O$_{7}$Sb$_{2}$Sn$_{2}$ (C2/m) | DFT-r2SCAN | atomic volume: 13.6 Å³ per atom